Computed values

At the ωB97M-V//r2SCAN+rVV10 level, the reaction NH2* → NH* + H* (decomposition of an adsorbed fragment; the group's H moves to a surface N atom that is three or more bonds from its site, and its N atom bonds to a surface Ga atom that is two bonds from its site) at two bonded surface atoms (Ga-NH2 and N-H) on otherwise uncovered (11-20) surface of GaN (1.14 nm² simulation cell) (remark: r2SCAN+rVV10 missed its lab check on barriers) shows a forward activation energy of 1.94 eV and a reverse barrier height E_b,rev of 0.16 eV.
At the r2SCAN+rVV10 level, Lu-substituted polar orthorhombic ZrO2 with Lu on 6.25% of cation sites and 1.56% of the O sites vacant to compensate it (zero stress, single Zr30Lu2O63 SQS, homogeneous polarization switching via the tetragonal phase) (remark: this method missed its lab check; real films switch at far lower fields) shows an intrinsic coercive field from the maximum slope of the switching path, forward of 7.9 MV/cm and a theoretical intrinsic coercivity from the steepest slope of the polarization-reversal path, backward of 6.8 MV/cm.
According to HISS, O vacancy with added N near the amorphous Al2O3/amorphous In3GaZn2O8 interface (distance from interface 1 into the amorphous In3GaZn2O8: 0.4 Å) (remark: one site in one model; not checked against measurements) has a detachment energy of nitrogen as a free atom, with the charge state staying at +1 of 2.98 eV and a detachment energy of nitrogen as a free atom, with the charge state staying at 0 of 3.83 eV.
At the DFT-r2SCAN level, the complex formed by an O self-interstitial and an O self-interstitial in β-Ga2O3 (charge +2, on the O site with 3 Ga at 1.84 to 1.94 Å, atom: Ga with 4 O at 1.79 to 2.08 Å, 2.6 Å from the defect) shows a Ga Bader charge q (ground state) of 1.90 e and a Bader charge difference Δq of Ga (defective minus pristine crystal) of -0.01 e.
At the LAK on r2SCAN geometries level, an O atom (bonded to 1 In, 1 Ga and 2 Zn; 2.59 Å from the defect) at an O vacancy holding two H (charge 0; as two H on metals; the missing O was bonded to 2 In, 1 Ga and 1 Zn; nearest metals In at 2.1 Å, Zn at 2.2 Å, Ga at 2.3 Å, In at 2.6 Å and Zn at 3.0 Å) in amorphous InGaZnO4 (a-InGaZnO4) (remark: such values missed their lab check; a learned potential made the glass) shows a C_Q (e²qQ/h) of ¹⁷O of -2.53 MHz.
According to r2SCAN+rVV10, a metal–ferroelectric–metal stack (P4mm BaTiO3 (001) film, IrAl (001) electrodes with Ir termination, short-circuited) (17 cation planes thick, ending in BaO, CsCl-type IrAl strained to fit the film, abrupt single-domain model, at the interface that the polarization points away from) (remark: not checked against measurements; the electrode is strained by up to 6.2%) has an areal density of O(film)–Ir(electrode) contacts of 6.4 per nm², a min. contact length (film O to electrode Ir) of 2.06 Å, a mean contact distance d(O_film–Ir_electrode) of 2.06 Å, an areal density of Ba(film)–Ir(electrode) contacts of 31.8 per nm², a min. contact length (film Ba to electrode Ir) of 2.80 Å and a mean contact distance d(Ba_film–Ir_electrode) of 3.61 Å.
According to RPBE, Ti2AlN MAX phase (remark: not checked against measurements) has a ρ₀λ product along a (constant mean free path approximation) of 14.5 ×10⁻¹⁶ Ω m², a product of bulk resistivity and electron mean free path for current along c, with constant mean free path of 14.5 ×10⁻¹⁶ Ω m² and a ρλ averaged over directions at constant λ of 14.5 ×10⁻¹⁶ Ω m².
At the r2SCAN on r2SCAN+rVV10 geometries level, a C atom (bonded to 2 H and 2 C; one of 2 alike) of intact adsorbed tricarbonyl(1,3-cyclohexadiene)ruthenium on bare Ru(0001) surface (surface coverage 0.99 nm⁻²) (remark: at best metastable, as a reacted form is lower) shows a ground-state QTAIM charge of C of 0.06 e.
At the r2SCAN-D4//ωB97X-D3(BJ) level, dissociative electron attachment to gas-phase MnCl2 yielding MnCl⁻ + Cl (remark: not checked against measurements) shows a thermodynamic threshold (T = 0 K) of 3.40 eV.
At the a mean-field microkinetic model on r2SCAN+rVV10//rev-vdW-DF2 (worse than guessing on published processes) level, the thermal ALD recipe for CoSi2 on silicon-terminated CoSi2(111) with Co(iPr-dad)2 dosed before SiH4 (doses: 10 Pa for 2 s then 100 Pa for 10 s, with 5 s purges, iPr-dad: 1,4-diisopropyl-1,4-diazabutadiene) (remark: this model missed its lab check; growth from the precursor alone may be false; the model has no sink for the precursor's carbon, so any that stays limits growth; no growth of CoSi2, with solid SiC favoured; that may be false, as this functional puts deposition too far uphill) shows a net areal density of Co atoms added per cycle at 100 °C of 0.00 atoms/nm², a net areal density of Si atoms added per cycle at 100 °C of 0.00 atoms/nm², a net areal density of Co atoms added per cycle at 200 °C of 0.00 atoms/nm² and a net areal density of Si atoms added per cycle at 200 °C of 0.00 atoms/nm².
At the scalar-relativistic MP2 level, a single gas-phase pair of neutral Mo and Rh atoms (collision: head-on, energy: CM frame, electronic state: lowest found) (remark: not checked against measurements; less sure, as one determinant describes the pair poorly) shows a closest-approach distance at 300 eV of 0.907 Å.
At the r2SCAN+rVV10 level, a Pca2_1 HfO2 (101) slab in vacuum (4 cation layers) (P along c, 1 F⁻ adsorbed on the P+ surface and 1 F substituting for O on the P− surface per 36 Å²) (remark: not checked against measurements) shows a surface stress along the 5.01 Å cell edge (tensile positive) of -0.79 N/m, a diagonal component of the surface stress tensor perpendicular to the 5.01 Å lattice vector (tension taken as positive) of 2.93 N/m and an absolute shear surface stress along the 5.01 Å lattice vector of 0.11 N/m.
According to ωB97M-V//ωB97X-D3(BJ), the gas-phase dissociation AlH(iBu)⁺ → AlH⁺ + iBu (remark: not checked against measurements) has an energy of dissociation at 0 K of 3.89 eV.
According to DFT-r2SCAN, an In atom (bonded to 6 O; 2.89 Å from the defect) at interstitial H (charge +1; as a hydroxyl; nearest metals In at 2.5 Å, In at 2.6 Å, In at 2.8 Å, In at 2.9 Å and In at 2.9 Å) in amorphous In-Ga-O with In:Ga = 3:1 (remark: not checked against measurements; a learned potential made the glass; without the cell's charged background, about 0.2 eV higher per unit of positive charge; with the core hole its sign may differ) has an initial-state contribution to the In 1s binding energy shift from the average over In atoms in the defect-free film of -0.07 eV and an initial-state In 1s core-level binding energy shift relative to the same atom in the defect-free structure of 0.06 eV.
At the DFT-r2SCAN level, a Zn atom (bonded to 4 O; 3.35 Å from the defect) at an O vacancy (charge +2; the missing O was bonded to 2 Ga and 1 Zn; nearest metals Ga at 1.7 Å, Zn at 1.9 Å, Ga at 1.9 Å, Zn at 3.3 Å and In at 3.3 Å) in amorphous In-Ga-Zn-O (In:Ga:Zn = 1:1:2) (remark: such values missed their lab check; a learned potential made the glass; the structure isn't a minimum in HSE06; includes a lasting rearrangement of the glass) shows an electric quadrupole interaction constant C_Q(⁶⁷Zn) of 29.6 MHz and an asymmetry η_Q of the quadrupole coupling tensor of 0.42.
At the DFT-r2SCAN level, Li2PtIn (space group F-43m) (remark: not checked against measurements) shows a (ħω_p)² of 51.9 eV².